Simulation summary

optB88-vdW//rev-vdW-DF2 run on CH₃C-covered Al-terminated NiAl(100), supercell area of 1.0 nm² (remark: not checked against measurements) finished: E_f per adsorbate at 7.0 nm⁻² (average, referenced to CH₄(g) and H₂(g)) = 1.90 eV, E_f per adsorbate at 8.0 nm⁻² (average, referenced to CH₄(g) and H₂(g)) = 1.94 eV
RPBE//rev-vdW-DF2 run on adlayer of PtCp on Pt(111), supercell area of 1.69 nm² (remark: not checked against measurements) finished: mean formation energy per adsorbate at 0.6 per nm², against Pt(s), CH₄(g) and H₂(g) = 6.11 eV, mean formation energy per adsorbate at 1.2 per nm², against Pt(s), CH₄(g) and H₂(g) = 6.23 eV, mean formation energy per adsorbate at 2.4 per nm², against Pt(s), CH₄(g) and H₂(g) = 6.71 eV, mean formation energy per adsorbate at 3.5 per nm², against Pt(s), CH₄(g) and H₂(g) = 6.95 eV, mean formation energy per adsorbate at 4.1 per nm², against Pt(s), CH₄(g) and H₂(g) = 7.20 eV, mean formation energy per adsorbate at 4.7 per nm², against Pt(s), CH₄(g) and H₂(g) = 7.46 eV
r²SCAN+rVV10//rev-vdW-DF2 run on atomic Cl adlayer on Al-terminated Ni₂Al₃(10-11), supercell area of 1.21 nm² (remark: not checked against measurements; the surface itself rearranges; at best metastable in rev-vdW-DF2; may be far too high, as forms that rebuild the surface were set aside) finished: average formation energy per adsorbed species at 12.4 per square nanometre, relative to Cl₂ in the gas phase = -2.12 eV
r²SCAN+rVV10//rev-vdW-DF2 run on CH₃O overlayer on Al-terminated D023-ZrAl₃(110), supercell area of 1.47 nm² (remark: not checked against measurements; the surface itself rearranges) finished: average formation energy per adsorbate at a coverage of 8.2 nm⁻², relative to gas-phase CH₄, H₂O and H₂ = -0.26 eV, average formation energy per adsorbate at a coverage of 10.9 nm⁻², relative to gas-phase CH₄, H₂O and H₂ = -0.15 eV
rev-vdW-DF2 run on an adlayer of Cp on Al/Cu-terminated θ-CuAl2(101), 1.88 nm² cell (remark: not checked against measurements) finished: E_f per adsorbate at 0.5 nm⁻² (average, referenced to CH₄(g) and H₂(g)) = 5.18 eV, E_f per adsorbate at 1.1 nm⁻² (average, referenced to CH₄(g) and H₂(g)) = 5.21 eV, E_f per adsorbate at 1.6 nm⁻² (average, referenced to CH₄(g) and H₂(g)) = 5.22 eV, E_f per adsorbate at 2.1 nm⁻² (average, referenced to CH₄(g) and H₂(g)) = 5.24 eV, E_f per adsorbate at 3.2 nm⁻² (average, referenced to CH₄(g) and H₂(g)) = 5.43 eV, E_f per adsorbate at 4.3 nm⁻² (average, referenced to CH₄(g) and H₂(g)) = 5.58 eV
rev-vdW-DF2 run on an adlayer of CH3CH(CH2)CH3 on Al/Cu-terminated η2-CuAl(001) (axes b < c < a), 1.23 nm² cell (remark: not checked against measurements; the surface itself rearranges; a forced packing, past saturation) finished: E_f per adsorbate at 6.5 nm⁻² (average, referenced to CH₄(g) and H₂(g)) = 3.00 eV
RPBE//rev-vdW-DF2 run on CH₃O(ads) on Ti₅Si₃(0001), mixed Si–Ti termination, supercell area of 1.44 nm² (remark: not checked against measurements; the program warned about an electronic state) finished: average formation energy per adsorbate at a coverage of 0.7 nm⁻², relative to gas-phase CH₄, H₂O and H₂ = -0.55 eV, average formation energy per adsorbate at a coverage of 2.8 nm⁻², relative to gas-phase CH₄, H₂O and H₂ = -0.26 eV, average formation energy per adsorbate at a coverage of 3.5 nm⁻², relative to gas-phase CH₄, H₂O and H₂ = -0.11 eV, average formation energy per adsorbate at a coverage of 4.2 nm⁻², relative to gas-phase CH₄, H₂O and H₂ = 0.00 eV, average formation energy per adsorbate at a coverage of 5.6 nm⁻², relative to gas-phase CH₄, H₂O and H₂ = 0.17 eV